{"compound": "amorphous indium gallium zinc oxide with an atomic ratio of In:Ga:Zn = 2:2:1", "system": "In atom (bonded to 6 O at 2.09 to 2.32 Å), defect-free quenched configuration #5", "method": "r²SCAN", "remark": "such values missed their lab check, which had only other elements; a learned potential made the glass; the sign means little, as η is near 1", "¹¹⁵In nuclear quadrupole coupling constant (C_Q) [MHz]": 138, "quadrupole asymmetry parameter η": 0.91}